Calculated properties

When CsPdTe (C2/m) is calculated with r²SCAN, the computed energy gap is 0.0 eV.
We ran PET-MAD-S 1.6 (machine-learned potential) on the Al3B2As5 (100) surface (I-4m2) (7.4 Å film) and found that its surface energy σ is 0.8 J/m^2.
When In2Ga4PSb5 (P3m1) is calculated with r²SCAN, the lattice constant a is 4.347 Å and the lattice constant c is 21.60 Å.
We ran PET-MAD-S 1.6 (machine-learned potential) on a Hf atom occupying a Ta lattice site (HfTa) (site 2 of 2) in ZrTiTa2Si8 (Pmm2) (1 in 8) and found that its substitutional energy is -0.7 eV.
When a Cr atom occupying a Zn lattice site (CrZn) in zinc-blende ZnS (1 in 16) is calculated with GGA-PBEsol, the substitutional energy is 1.8 eV.
We ran DD-r2SCANH on Sn substituting for Li (site 1 of 3) in Li7TaO6 (R3) (1 in 14) (remark: doubtful) and found that its computed largest E_g near the Fermi energy is 2.647 eV.
We ran HSE on an O atom occupying a S lattice site (OS) in In2GeSTe2 (I4mm) (1 in 5) and found that its near-Fermi-level density of states (DOS, window half-width ≈ 0.4 eV) is 0.246 states/eV per atom.
We ran HSE on the RbLi2F3 (100) surface (I4/mmm) (9.6 Å film) and found that its electron affinity is 0.8 eV.
We ran PET-MAD-S 1.6 (machine-learned potential) on the NaRaIrH6 (110) surface (F-43m) (5.6 Å film) and found that its surface energy σ is 0.3 J/m^2.
When the Fe2Pt3Al (010) surface (Cmmm) (11.7 Å film) is calculated with r²SCAN, the work function φ is 4.9 eV.
When the Rb2MgClBr3 (100) surface (Immm) (10.0 Å film) is calculated with HSE12+SOC, the valence band maximum below the vacuum level is 6.6 eV.
We ran HSE on a (100) film of Sr2CoPtO6 (about 8 Å thick) and found that its magnetic moment per atom is 0.4 μB per atom.